Relaxed structures from a DFT study of a neutral O atom on C's site in H-covered 4H-SiC(11-20)

They can include metastable forms, forms that only their symmetry keeps from distorting, and reference structures, such as a clean host or a free molecule. Many lattices were held, and may come from another functional. Learned potentials proposed many of the starting structures, and made any amorphous part.

A slab (63 C, 32 H, 1 O and 64 Si atoms), relaxed in r2SCAN+rVV10 with the first 32 atoms held:
160
Lattice="10.6518 0 0 0 10.0684 0 0 0 25" pbc="T T F"
H 2.848 2.021 6
H 8.174 2.021 6
H 1.073 4.538 6
H 6.399 4.538 6
H 4.253 7.055 6
H 9.579 7.055 6
H 0.702 9.572 6
H 6.028 9.572 6
H 0.509 2.25 6.335
H 5.835 2.25 6.335
H 4.06 4.767 6.335
H 9.386 4.767 6.335
H 1.266 7.284 6.335
H 6.592 7.284 6.335
H 3.041 9.801 6.335
H 8.367 9.801 6.335
Si 0 0 7.217
Si 5.326 0 7.217
C 0 1.89 7.217
C 5.326 1.89 7.217
Si 3.551 2.517 7.217
Si 8.877 2.517 7.217
C 3.551 4.407 7.217
C 8.877 4.407 7.217
Si 1.775 5.034 7.217
Si 7.101 5.034 7.217
C 1.775 6.924 7.217
C 7.101 6.924 7.217
Si 3.551 7.551 7.217
Si 8.877 7.551 7.217
C 3.551 9.441 7.217
C 8.877 9.441 7.217
Si 2.657 0.004 8.74
Si 7.984 0.004 8.744
C 2.664 1.893 8.743
C 7.992 1.895 8.749
Si 0.893 2.52 8.741
Si 6.22 2.523 8.745
C 0.884 4.4 8.74
C 6.214 4.403 8.731
Si 4.445 5.04 8.728
Si 9.77 5.036 8.743
C 4.442 6.93 8.738
C 9.766 6.928 8.743
Si 0.883 7.555 8.738
Si 6.211 7.559 8.737
C 0.886 9.436 8.744
C 6.212 9.44 8.747
C 3.533 4.405 10.247
Si 5.328 0.01 10.283
C 0.01 1.89 10.282
C 5.332 1.898 10.293
Si 3.556 2.52 10.277
Si 8.884 2.516 10.289
C 8.871 4.402 10.281
Si 1.758 5.033 10.274
Si 7.102 5.036 10.259
C 1.778 6.926 10.27
C 7.104 6.931 10.268
Si 8.879 7.549 10.279
Si 3.552 7.552 10.271
C 3.556 9.44 10.274
C 8.883 9.437 10.281
Si 0.006 10.067 10.282
Si 2.68 0.002 11.815
C 2.685 1.893 11.822
C 8.004 1.888 11.833
Si 0.897 2.513 11.824
Si 6.234 2.526 11.834
C 0.856 4.398 11.816
C 6.196 4.401 11.753
Si 4.426 5.025 11.766
Si 9.717 5.022 11.845
C 4.45 6.925 11.801
C 9.772 6.914 11.812
Si 0.897 7.542 11.81
Si 6.221 7.569 11.801
C 0.905 9.432 11.816
C 6.222 9.456 11.822
Si 8.007 10.063 11.826
C 3.533 4.393 13.288
Si 1.774 5.019 13.332
Si 6.915 5.103 13.329
C 1.796 6.916 13.34
C 7.122 6.967 13.324
Si 8.902 7.532 13.347
Si 3.569 7.558 13.334
Si 5.364 0 13.383
C 0.017 1.885 13.365
C 5.391 1.939 13.437
Si 3.58 2.517 13.363
Si 8.878 2.504 13.382
C 8.775 4.396 13.414
C 3.583 9.446 13.351
C 8.911 9.413 13.358
Si 0.026 10.055 13.359
Si 4.567 5.089 14.683
C 8.077 1.807 14.938
C 2.706 1.868 14.895
Si 0.927 2.487 14.897
C 0.915 4.373 14.878
Si 9.773 4.997 14.914
C 9.794 6.889 14.886
C 4.459 6.954 14.865
Si 0.919 7.519 14.883
Si 6.245 7.513 14.882
C 0.923 9.408 14.891
C 6.26 9.404 14.92
Si 2.698 10.044 14.897
Si 8.05 10.002 14.913
Si 6.323 2.354 15.046
O 6.54 3.954 15.491
C 3.711 4.373 16.313
Si 3.632 2.487 16.41
Si 1.893 4.996 16.37
C 7.141 6.79 16.414
C 1.826 6.882 16.41
Si 3.582 7.517 16.413
Si 8.92 7.478 16.431
C 3.587 9.389 16.436
Si 0.047 10.017 16.439
C 0.068 1.836 16.452
C 5.369 1.782 16.518
Si 8.962 2.454 16.476
C 9.005 4.339 16.522
C 8.926 9.36 16.451
Si 5.358 9.986 16.468
Si 7.258 4.908 16.657
C 2.725 1.851 17.929
C 1.024 4.348 17.91
Si 4.506 4.985 17.907
C 4.5 6.855 17.912
C 9.853 6.863 17.942
Si 0.95 7.51 17.943
Si 6.255 7.461 17.943
C 6.298 9.319 17.944
C 0.974 9.373 17.936
C 8.031 1.807 17.973
Si 6.271 2.434 18.039
Si 0.985 2.488 17.953
Si 9.934 4.996 17.999
Si 2.715 10.046 17.958
Si 8.036 9.999 17.974
C 6.25 4.311 18.101
H 3.238 2.213 18.83
H 1.573 4.674 18.804
H 3.997 7.212 18.821
H 9.352 7.233 18.846
H 0.452 9.71 18.844
H 8.546 2.164 18.876
H 5.783 9.641 18.862
H 3.735 4.512 19.091
H 6.621 4.63 19.084
H 0.291 2.051 19.202
H 1.644 7.035 19.177
H 6.941 6.977 19.177
H 8.72 9.528 19.214
H 3.404 9.583 19.198
H 5.61 1.928 19.279
H 9.299 4.52 19.264

A slab (63 C, 32 H, 1 O and 64 Si atoms), relaxed in r2SCAN+rVV10 with the first 32 atoms held:
160
Lattice="10.6518 0 0 0 10.0684 0 0 0 25" pbc="T T F"
H 2.848 2.021 6
H 8.174 2.021 6
H 1.073 4.538 6
H 6.399 4.538 6
H 4.253 7.055 6
H 9.579 7.055 6
H 0.702 9.572 6
H 6.028 9.572 6
H 0.509 2.25 6.335
H 5.835 2.25 6.335
H 4.06 4.767 6.335
H 9.386 4.767 6.335
H 1.266 7.284 6.335
H 6.592 7.284 6.335
H 3.041 9.801 6.335
H 8.367 9.801 6.335
Si 0 0 7.217
Si 5.326 0 7.217
C 0 1.89 7.217
C 5.326 1.89 7.217
Si 3.551 2.517 7.217
Si 8.877 2.517 7.217
C 3.551 4.407 7.217
C 8.877 4.407 7.217
Si 1.775 5.034 7.217
Si 7.101 5.034 7.217
C 1.775 6.924 7.217
C 7.101 6.924 7.217
Si 3.551 7.551 7.217
Si 8.877 7.551 7.217
C 3.551 9.441 7.217
C 8.877 9.441 7.217
Si 2.652 0.005 8.74
Si 7.978 0.002 8.738
C 2.661 1.897 8.744
C 7.987 1.893 8.739
Si 0.893 2.523 8.74
Si 6.218 2.518 8.731
C 0.899 4.404 8.749
C 6.217 4.399 8.726
Si 4.448 5.038 8.747
Si 9.781 5.038 8.734
C 4.435 6.93 8.749
C 9.764 6.929 8.743
Si 0.882 7.556 8.742
Si 6.206 7.554 8.741
C 0.881 9.437 8.745
C 6.208 9.433 8.741
Si 7.111 5.033 10.241
Si 10.643 0.002 10.279
C 0.001 1.896 10.276
C 5.321 1.881 10.254
Si 3.552 2.52 10.282
Si 8.88 2.517 10.272
C 3.562 4.407 10.297
C 8.893 4.404 10.267
Si 1.792 5.036 10.287
C 1.768 6.929 10.283
C 7.096 6.922 10.278
Si 3.54 7.553 10.289
Si 8.87 7.551 10.279
C 3.538 9.441 10.28
C 8.868 9.438 10.273
Si 5.315 10.057 10.272
C 6.214 4.394 11.742
Si 2.65 0.011 11.819
C 2.664 1.909 11.823
C 7.98 1.886 11.802
Si 0.893 2.521 11.816
Si 6.202 2.501 11.78
C 0.926 4.408 11.832
Si 9.802 5.035 11.799
C 4.417 6.929 11.836
C 9.753 6.926 11.818
Si 6.195 7.524 11.825
Si 0.878 7.552 11.824
C 0.876 9.441 11.815
C 6.203 9.411 11.809
Si 7.974 10.057 11.81
Si 4.444 5.037 11.855
Si 7.164 4.967 13.213
C 5.296 1.842 13.296
C 10.647 1.89 13.345
Si 8.882 2.505 13.331
C 8.913 4.397 13.309
C 8.854 9.417 13.346
Si 5.293 10.041 13.326
Si 3.55 2.537 13.374
Si 1.797 5.042 13.404
C 1.749 6.934 13.375
C 7.062 6.858 13.392
Si 8.851 7.53 13.363
Si 3.516 7.562 13.374
C 3.516 9.443 13.358
Si 10.634 10.064 13.35
C 3.626 4.429 13.465
O 6.449 4.016 14.377
Si 6.245 2.402 14.768
Si 2.627 0.026 14.895
C 2.632 1.921 14.897
C 7.999 1.854 14.862
Si 0.853 2.537 14.896
C 0.838 4.423 14.914
Si 9.694 5.051 14.894
C 9.719 6.942 14.912
C 4.384 7.003 14.933
Si 0.848 7.565 14.909
Si 6.169 7.568 14.925
C 0.854 9.454 14.897
C 6.188 9.457 14.875
Si 7.978 10.051 14.883
Si 4.485 5.14 15.137
Si 10.602 0.031 16.427
Si 5.284 0.057 16.402
C 10.59 1.923 16.424
C 5.312 1.99 16.357
Si 3.51 2.573 16.431
Si 8.807 2.557 16.405
C 8.682 4.443 16.385
Si 8.824 7.585 16.45
C 3.511 9.492 16.442
C 8.841 9.458 16.437
C 3.449 4.441 16.543
Si 1.694 5.064 16.467
Si 6.833 5.158 16.526
C 1.725 6.954 16.457
C 7.047 7.02 16.493
Si 3.491 7.609 16.463
Si 7.935 0.059 17.947
C 2.595 1.925 17.935
C 7.915 1.928 17.921
Si 0.827 2.552 17.948
Si 6.164 2.568 17.941
C 0.717 4.408 17.932
Si 9.615 5.068 17.926
C 9.718 6.939 17.949
C 0.865 9.45 17.933
C 6.176 9.506 17.926
Si 2.609 0.056 17.964
C 4.394 6.976 17.98
Si 0.818 7.584 17.971
Si 6.138 7.648 17.995
C 6.087 4.424 18.091
Si 4.34 5.095 18.073
H 3.085 2.304 18.843
H 8.436 2.307 18.81
H 9.197 7.311 18.841
H 0.35 9.81 18.836
H 5.667 9.896 18.819
H 1.183 4.779 18.858
H 3.88 7.372 18.867
H 6.598 4.694 19.026
H 5.436 2.004 19.115
H 0.159 2.05 19.186
H 8.923 4.616 19.166
H 1.508 7.123 19.214
H 6.831 7.205 19.241
H 3.295 9.66 19.204
H 8.614 9.661 19.191
H 3.616 4.704 19.319

A slab (63 C, 32 H, 1 O and 64 Si atoms), relaxed in r2SCAN+rVV10 with the first 32 atoms held:
160
Lattice="10.6518 0 0 0 10.0684 0 0 0 25" pbc="T T F"
H 2.848 2.021 6
H 8.174 2.021 6
H 1.073 4.538 6
H 6.399 4.538 6
H 4.253 7.055 6
H 9.579 7.055 6
H 0.702 9.572 6
H 6.028 9.572 6
H 0.509 2.25 6.335
H 5.835 2.25 6.335
H 4.06 4.767 6.335
H 9.386 4.767 6.335
H 1.266 7.284 6.335
H 6.592 7.284 6.335
H 3.041 9.801 6.335
H 8.367 9.801 6.335
Si 0 0 7.217
Si 5.326 0 7.217
C 0 1.89 7.217
C 5.326 1.89 7.217
Si 3.551 2.517 7.217
Si 8.877 2.517 7.217
C 3.551 4.407 7.217
C 8.877 4.407 7.217
Si 1.775 5.034 7.217
Si 7.101 5.034 7.217
C 1.775 6.924 7.217
C 7.101 6.924 7.217
Si 3.551 7.551 7.217
Si 8.877 7.551 7.217
C 3.551 9.441 7.217
C 8.877 9.441 7.217
Si 2.651 0.007 8.734
Si 7.98 0.002 8.739
C 2.659 1.897 8.743
C 7.987 1.894 8.744
Si 0.89 2.522 8.742
Si 6.216 2.52 8.739
C 6.216 4.401 8.746
Si 4.446 5.04 8.743
Si 9.774 5.037 8.742
C 4.444 6.929 8.723
C 9.772 6.927 8.74
Si 0.885 7.555 8.742
Si 6.214 7.555 8.731
C 0.882 9.437 8.745
C 6.209 9.435 8.743
C 0.892 4.402 8.75
Si 3.547 7.553 10.247
C 5.319 1.891 10.272
C 10.65 1.893 10.281
Si 3.547 2.524 10.278
Si 8.875 2.514 10.281
C 3.55 4.405 10.288
C 8.881 4.402 10.282
Si 1.776 5.035 10.29
Si 7.106 5.033 10.277
C 1.78 6.926 10.279
C 7.124 6.924 10.252
Si 8.895 7.548 10.279
C 3.54 9.444 10.267
C 8.873 9.435 10.275
Si 5.316 10.067 10.273
Si 10.645 10.065 10.281
C 4.461 6.917 11.724
Si 2.646 0.019 11.8
C 2.652 1.913 11.815
C 7.979 1.882 11.812
Si 0.878 2.519 11.824
Si 6.205 2.512 11.808
C 0.888 4.408 11.839
C 6.205 4.393 11.811
Si 4.438 5.037 11.826
Si 9.761 5.029 11.828
C 9.792 6.922 11.825
Si 0.933 7.546 11.843
Si 6.227 7.534 11.772
C 0.883 9.433 11.817
C 6.203 9.428 11.808
Si 7.979 10.056 11.811
Si 5.306 0.013 13.336
C 5.313 1.894 13.342
C 7.103 6.895 13.305
Si 8.872 7.525 13.349
Si 3.734 7.63 13.287
C 3.531 9.489 13.315
C 10.636 1.87 13.357
Si 3.538 2.501 13.37
Si 8.858 2.494 13.354
C 3.554 4.42 13.412
C 8.854 4.381 13.36
Si 1.781 5.037 13.385
Si 7.074 5.011 13.352
C 1.874 6.93 13.401
C 8.858 9.415 13.352
Si 10.636 10.041 13.353
Si 6.052 7.568 14.713
C 2.643 1.84 14.906
C 7.961 1.863 14.886
Si 0.866 2.474 14.9
Si 6.184 2.474 14.893
C 0.866 4.366 14.909
C 6.165 4.37 14.901
Si 9.738 4.999 14.899
C 9.753 6.891 14.887
Si 0.894 7.509 14.909
C 0.866 9.394 14.894
C 6.176 9.44 14.872
Si 2.643 10.006 14.878
Si 7.955 10.035 14.884
Si 4.378 4.882 15.039
O 4.346 6.499 15.56
C 6.983 6.904 16.339
C 5.282 1.822 16.435
C 10.611 1.838 16.431
Si 8.843 2.478 16.422
C 8.827 4.362 16.429
Si 7.053 5.013 16.418
Si 8.784 7.508 16.388
C 3.531 9.296 16.418
C 8.833 9.388 16.418
Si 5.292 9.999 16.422
Si 10.604 10.015 16.418
Si 3.502 2.414 16.472
C 3.475 4.269 16.542
Si 1.717 4.949 16.48
C 1.706 6.842 16.498
Si 3.447 7.425 16.664
C 7.935 1.827 17.928
Si 6.187 2.466 17.948
C 6.157 4.332 17.932
C 9.665 6.856 17.923
Si 6.166 7.489 17.933
C 0.848 9.343 17.925
C 6.2 9.352 17.929
Si 7.945 10.022 17.945
C 2.587 1.758 17.959
Si 0.838 2.435 17.973
C 0.787 4.303 17.973
Si 9.692 4.983 17.967
Si 0.759 7.489 17.981
Si 2.605 9.961 17.954
Si 4.402 4.95 18.052
C 4.399 6.839 18.137
H 8.441 2.192 18.831
H 6.692 4.664 18.834
H 9.151 7.22 18.822
H 0.354 9.726 18.83
H 5.683 9.708 18.832
H 3.109 2.114 18.857
H 1.3 4.655 18.881
H 6.932 7.006 19.119
H 4.024 7.187 19.107
H 0.142 1.948 19.201
H 5.499 2.004 19.191
H 8.995 4.522 19.201
H 1.415 7.024 19.24
H 3.291 9.48 19.186
H 8.637 9.561 19.184
H 3.762 4.426 19.293

A slab (63 C, 32 H, 1 O and 64 Si atoms), relaxed in r2SCAN+rVV10 with the first 32 atoms held:
160
Lattice="10.6518 0 0 0 10.0684 0 0 0 25" pbc="T T F"
H 2.848 2.021 6
H 8.174 2.021 6
H 1.073 4.538 6
H 6.399 4.538 6
H 4.253 7.055 6
H 9.579 7.055 6
H 0.702 9.572 6
H 6.028 9.572 6
H 0.509 2.25 6.335
H 5.835 2.25 6.335
H 4.06 4.767 6.335
H 9.386 4.767 6.335
H 1.266 7.284 6.335
H 6.592 7.284 6.335
H 3.041 9.801 6.335
H 8.367 9.801 6.335
Si 0 0 7.217
Si 5.326 0 7.217
C 0 1.89 7.217
C 5.326 1.89 7.217
Si 3.551 2.517 7.217
Si 8.877 2.517 7.217
C 3.551 4.407 7.217
C 8.877 4.407 7.217
Si 1.775 5.034 7.217
Si 7.101 5.034 7.217
C 1.775 6.924 7.217
C 7.101 6.924 7.217
Si 3.551 7.551 7.217
Si 8.877 7.551 7.217
C 3.551 9.441 7.217
C 8.877 9.441 7.217
Si 2.653 0.006 8.74
Si 7.982 0.005 8.743
C 2.661 1.893 8.741
C 7.99 1.896 8.745
Si 0.892 2.521 8.739
Si 6.22 2.522 8.742
C 0.89 4.402 8.742
C 6.22 4.404 8.746
Si 4.449 5.035 8.731
Si 9.772 5.04 8.74
C 4.444 6.925 8.721
C 9.762 6.931 8.745
Si 0.878 7.556 8.736
Si 6.213 7.556 8.744
C 0.883 9.437 8.746
C 6.211 9.437 8.748
Si 3.546 7.555 10.232
Si -0.001 0.002 10.283
Si 5.328 0.001 10.286
C 0.003 1.894 10.277
C 5.331 1.895 10.281
Si 3.554 2.507 10.277
Si 8.881 2.522 10.282
C 3.551 4.394 10.26
C 8.881 4.408 10.277
Si 1.778 5.034 10.272
Si 7.108 5.04 10.282
C 1.77 6.928 10.269
C 7.104 6.932 10.287
Si 8.874 7.557 10.286
C 3.55 9.437 10.275
C 8.876 9.444 10.282
C 4.44 6.924 11.728
Si 7.994 0.007 11.826
C 2.666 1.864 11.814
C 7.996 1.902 11.821
Si 0.891 2.511 11.816
Si 6.22 2.522 11.823
C 0.889 4.401 11.806
C 6.221 4.413 11.821
Si 4.442 5.024 11.783
Si 9.763 5.04 11.818
C 9.752 6.934 11.831
Si 0.877 7.55 11.812
Si 6.221 7.555 11.838
C 0.888 9.435 11.825
C 6.217 9.443 11.824
Si 2.668 10.041 11.827
Si 3.534 7.506 13.216
Si 3.55 2.489 13.343
C 3.537 4.359 13.305
Si 1.773 5.02 13.34
C 1.79 6.917 13.344
Si 0.009 0.01 13.369
C 0.01 1.907 13.362
C 5.333 1.894 13.364
Si 8.883 2.532 13.361
C 8.883 4.423 13.361
Si 7.106 5.072 13.364
C 7.059 6.965 13.434
Si 8.858 7.565 13.388
C 3.578 9.381 13.395
C 8.881 9.452 13.368
Si 5.343 10.066 13.372
O 4.523 6.603 14.313
Si 4.454 4.95 14.796
Si 2.686 0.007 14.943
Si 7.989 0.012 14.905
C 2.684 1.909 14.901
C 8.001 1.911 14.9
Si 0.906 2.538 14.898
Si 6.23 2.529 14.904
C 0.91 4.429 14.893
C 6.228 4.423 14.894
Si 9.783 5.06 14.896
C 9.801 6.952 14.906
Si 0.943 7.578 14.906
C 0.909 9.46 14.902
C 6.2 9.472 14.922
Si 6.071 7.593 15.076
Si 0.012 0.033 16.439
C 0.013 1.924 16.433
Si 3.582 2.575 16.432
Si 8.897 2.552 16.432
C 8.893 4.433 16.434
C 3.602 4.493 16.394
Si 1.829 5.105 16.41
Si 7.122 5.06 16.447
C 1.915 6.991 16.415
Si 8.898 7.584 16.438
C 8.891 9.465 16.439
Si 5.328 0.057 16.463
C 5.347 1.942 16.452
C 7.126 6.937 16.502
C 3.552 9.56 16.525
Si 3.748 7.701 16.624
C 7.994 1.919 17.943
Si 0.903 2.597 17.944
C 6.211 4.416 17.947
C 0.895 4.453 17.903
Si 9.804 5.104 17.945
C 9.852 6.971 17.923
Si 0.968 7.608 17.93
C 0.934 9.476 17.947
Si 8.006 0.047 17.966
Si 2.657 0.126 18.016
C 2.656 1.996 17.956
Si 6.244 2.56 17.973
Si 4.475 5.096 17.975
Si 6.259 7.589 18.048
C 6.262 9.456 17.951
C 4.5 6.96 18.181
H 8.51 2.29 18.838
H 1.402 4.793 18.818
H 6.73 4.78 18.847
H 9.366 7.351 18.833
H 0.379 9.774 18.848
H 3.14 2.398 18.854
H 5.754 9.814 18.86
H 3.749 4.533 19.146
H 0.209 2.141 19.186
H 5.557 2.081 19.208
H 9.129 4.637 19.19
H 1.633 7.136 19.179
H 4.057 7.215 19.153
H 8.701 9.656 19.203
H 7.029 7.194 19.268
H 3.333 9.752 19.269

A slab (63 C, 32 H, 1 O and 64 Si atoms), relaxed in r2SCAN+rVV10 with the first 32 atoms held:
160
Lattice="10.6518 0 0 0 10.0684 0 0 0 25" pbc="T T F"
H 2.848 2.021 6
H 8.174 2.021 6
H 1.073 4.538 6
H 6.399 4.538 6
H 4.253 7.055 6
H 9.579 7.055 6
H 0.702 9.572 6
H 6.028 9.572 6
H 0.509 2.25 6.335
H 5.835 2.25 6.335
H 4.06 4.767 6.335
H 9.386 4.767 6.335
H 1.266 7.284 6.335
H 6.592 7.284 6.335
H 3.041 9.801 6.335
H 8.367 9.801 6.335
Si 0 0 7.217
Si 5.326 0 7.217
C 0 1.89 7.217
C 5.326 1.89 7.217
Si 3.551 2.517 7.217
Si 8.877 2.517 7.217
C 3.551 4.407 7.217
C 8.877 4.407 7.217
Si 1.775 5.034 7.217
Si 7.101 5.034 7.217
C 1.775 6.924 7.217
C 7.101 6.924 7.217
Si 3.551 7.551 7.217
Si 8.877 7.551 7.217
C 3.551 9.441 7.217
C 8.877 9.441 7.217
Si 2.648 0.01 8.737
Si 7.978 0.001 8.741
C 2.659 1.895 8.747
C 7.986 1.892 8.745
Si 0.892 2.521 8.743
Si 6.215 2.523 8.74
C 0.894 4.4 8.747
C 6.223 4.401 8.74
Si 4.45 5.039 8.729
Si 9.781 5.033 8.738
C 4.438 6.93 8.736
C 9.766 6.926 8.743
Si 0.883 7.549 8.741
Si 6.207 7.555 8.74
C 0.881 9.432 8.746
C 6.206 9.437 8.748
C 3.555 4.403 10.229
Si 5.313 0.003 10.279
C 5.316 1.894 10.279
C 10.648 1.88 10.282
Si 3.546 2.531 10.284
Si 8.873 2.512 10.281
C 8.901 4.396 10.271
Si 1.793 5.02 10.282
Si 7.118 5.031 10.27
C 1.777 6.916 10.28
C 7.107 6.924 10.271
Si 8.875 7.544 10.277
Si 3.55 7.568 10.261
C 8.868 9.431 10.281
C 3.532 9.453 10.276
Si 10.643 10.055 10.282
Si 4.498 5.095 11.705
C 2.653 1.902 11.845
C 7.973 1.881 11.817
Si 0.868 2.489 11.824
Si 6.196 2.52 11.815
C 0.907 4.372 11.84
C 6.247 4.393 11.782
Si 9.761 5.012 11.827
C 9.757 6.905 11.82
C 4.452 6.976 11.775
Si 0.884 7.517 11.817
Si 6.214 7.557 11.797
C 0.878 9.412 11.826
C 6.203 9.444 11.82
Si 2.649 10.052 11.825
Si 7.976 10.06 11.817
Si 7.068 4.999 13.338
C 7.076 6.895 13.349
Si 3.545 7.503 13.33
C 5.279 1.891 13.364
C 10.627 1.855 13.366
Si 3.493 2.403 13.422
Si 8.848 2.486 13.358
C 8.852 4.372 13.362
Si 1.701 4.985 13.404
C 1.776 6.858 13.367
Si 8.855 7.515 13.355
C 3.523 9.401 13.367
C 8.851 9.404 13.358
Si 5.296 10.041 13.354
Si 10.628 10.027 13.36
O 3.251 4.138 13.851
C 2.611 1.805 14.942
C 7.952 1.848 14.894
Si 0.842 2.46 14.92
Si 6.18 2.47 14.902
C 0.827 4.35 14.931
C 6.15 4.352 14.878
Si 9.714 4.988 14.91
C 4.393 6.848 14.881
C 9.733 6.879 14.897
Si 0.859 7.491 14.903
Si 6.179 7.497 14.883
C 0.85 9.374 14.9
C 6.172 9.391 14.891
Si 2.622 9.995 14.915
Si 7.953 10.022 14.893
Si 4.397 4.975 14.97
C 5.282 1.834 16.44
C 10.6 1.829 16.448
Si 8.834 2.468 16.435
C 8.816 4.349 16.441
Si 7.048 4.984 16.429
C 1.74 6.859 16.446
C 7.063 6.871 16.426
Si 3.508 7.488 16.435
Si 8.834 7.503 16.427
C 3.516 9.366 16.446
C 8.835 9.383 16.435
Si 5.282 10.012 16.432
Si 10.605 10.008 16.434
Si 3.509 2.457 16.468
C 3.508 4.342 16.502
Si 1.731 4.971 16.467
C 7.927 1.828 17.942
C 6.147 4.328 17.942
C 4.422 6.862 17.945
C 9.736 6.862 17.938
C 0.87 9.355 17.936
C 6.202 9.362 17.932
C 2.598 1.814 17.969
Si 0.843 2.456 17.973
Si 6.177 2.465 17.962
C 0.801 4.321 17.961
Si 4.406 4.993 18.013
Si 9.708 4.99 17.967
Si 0.838 7.495 17.961
Si 6.173 7.501 17.951
Si 2.616 10.01 17.97
Si 7.945 10.025 17.959
H 8.439 2.198 18.841
H 6.69 4.667 18.837
H 9.229 7.239 18.836
H 3.915 7.26 18.835
H 0.356 9.705 18.843
H 5.686 9.708 18.84
H 3.099 2.18 18.875
H 1.305 4.667 18.876
H 0.151 1.98 19.208
H 5.486 1.995 19.199
H 9.014 4.537 19.207
H 1.522 7.026 19.204
H 6.869 7.03 19.185
H 3.299 9.537 19.209
H 8.633 9.56 19.198
H 3.749 4.553 19.28

A slab (63 C, 32 H, 1 O and 64 Si atoms), relaxed in r2SCAN+rVV10 with the first 32 atoms held:
160
Lattice="10.6518 0 0 0 10.0684 0 0 0 25" pbc="T T F"
H 2.848 2.021 6
H 8.174 2.021 6
H 1.073 4.538 6
H 6.399 4.538 6
H 4.253 7.055 6
H 9.579 7.055 6
H 0.702 9.572 6
H 6.028 9.572 6
H 0.509 2.25 6.335
H 5.835 2.25 6.335
H 4.06 4.767 6.335
H 9.386 4.767 6.335
H 1.266 7.284 6.335
H 6.592 7.284 6.335
H 3.041 9.801 6.335
H 8.367 9.801 6.335
Si 0 0 7.217
Si 5.326 0 7.217
C 0 1.89 7.217
C 5.326 1.89 7.217
Si 3.551 2.517 7.217
Si 8.877 2.517 7.217
C 3.551 4.407 7.217
C 8.877 4.407 7.217
Si 1.775 5.034 7.217
Si 7.101 5.034 7.217
C 1.775 6.924 7.217
C 7.101 6.924 7.217
Si 3.551 7.551 7.217
Si 8.877 7.551 7.217
C 3.551 9.441 7.217
C 8.877 9.441 7.217
Si 7.983 0.006 8.741
C 2.66 1.889 8.737
C 7.988 1.897 8.744
Si 0.891 2.519 8.739
Si 6.219 2.522 8.74
C 0.884 4.401 8.739
C 6.218 4.404 8.746
Si 4.451 5.04 8.722
Si 9.766 5.04 8.741
C 4.443 6.929 8.745
C 9.764 6.931 8.745
Si 0.884 7.555 8.74
Si 6.212 7.558 8.743
C 0.885 9.435 8.745
C 6.213 9.438 8.745
Si 2.656 10.067 8.74
C 3.555 4.403 10.235
Si 5.329 0.001 10.282
C 5.33 1.896 10.278
C 10.649 1.893 10.273
Si 3.551 2.512 10.264
Si 8.877 2.522 10.28
C 8.866 4.41 10.28
Si 1.774 5.031 10.265
Si 7.093 5.042 10.287
C 1.78 6.924 10.273
C 7.102 6.933 10.285
Si 3.552 7.545 10.283
Si 8.88 7.557 10.285
C 3.557 9.429 10.274
C 8.876 9.443 10.279
Si 0 10.067 10.281
Si 4.443 5.031 11.746
Si 7.998 0.007 11.823
C 2.658 1.864 11.791
C 7.996 1.903 11.822
Si 0.887 2.516 11.805
Si 6.224 2.524 11.818
C 0.873 4.408 11.8
C 6.196 4.409 11.842
Si 9.758 5.042 11.815
C 4.437 6.903 11.839
C 9.775 6.934 11.819
Si 0.902 7.547 11.816
Si 6.225 7.551 11.834
C 0.895 9.432 11.816
C 6.217 9.445 11.822
Si 2.668 10.051 11.809
O 3.31 4.205 12.873
Si 3.544 2.466 13.309
Si 1.754 5.039 13.326
Si 0.019 0.009 13.357
Si 5.34 0.023 13.362
C 0.017 1.905 13.355
C 5.325 1.94 13.356
Si 8.89 2.535 13.361
C 8.894 4.42 13.363
Si 7.109 5.049 13.389
C 1.818 6.912 13.355
C 7.117 6.944 13.371
Si 3.588 7.553 13.395
Si 8.897 7.564 13.363
C 3.568 9.451 13.356
C 8.895 9.453 13.359
Si 2.692 0.031 14.897
Si 8.016 0.034 14.898
C 8.012 1.923 14.898
C 2.698 1.954 14.88
Si 0.912 2.536 14.894
Si 6.237 2.564 14.904
C 0.956 4.417 14.885
C 6.283 4.437 14.945
Si 9.806 5.056 14.897
C 9.799 6.948 14.896
Si 0.926 7.561 14.903
Si 6.251 7.597 14.923
C 0.921 9.456 14.888
C 6.244 9.485 14.894
C 4.49 7.011 14.952
Si 4.524 5.124 15.062
Si 0.028 0.025 16.428
Si 5.349 0.044 16.434
C 0.031 1.914 16.429
C 5.351 1.931 16.438
Si 3.589 2.576 16.445
Si 8.915 2.554 16.431
Si 1.841 5.06 16.449
C 1.822 6.95 16.438
C 7.149 6.959 16.448
Si 8.912 7.585 16.437
C 3.575 9.489 16.444
C 8.911 9.465 16.432
C 8.94 4.432 16.45
Si 7.161 5.07 16.458
Si 3.59 7.606 16.468
C 3.597 4.441 16.558
C 2.671 1.919 17.94
C 8.007 1.916 17.935
C 0.904 4.416 17.942
C 9.824 6.95 17.942
C 0.946 9.448 17.931
C 6.274 9.459 17.929
Si 8.019 0.046 17.956
Si 2.685 0.055 17.967
Si 0.924 2.555 17.953
Si 6.255 2.561 17.961
C 6.248 4.423 17.968
Si 9.82 5.078 17.973
C 4.493 6.966 17.98
Si 0.923 7.585 17.958
Si 6.248 7.597 17.966
Si 4.5 5.092 18.054
H 3.177 2.303 18.837
H 8.516 2.288 18.835
H 1.438 4.747 18.846
H 9.316 7.324 18.841
H 0.422 9.792 18.835
H 5.762 9.809 18.838
H 6.784 4.738 18.875
H 4.008 7.36 18.883
H 0.226 2.08 19.184
H 5.564 2.076 19.193
H 9.127 4.618 19.21
H 1.614 7.12 19.196
H 6.948 7.141 19.203
H 8.704 9.647 19.195
H 3.373 9.654 19.204
H 3.901 4.665 19.364
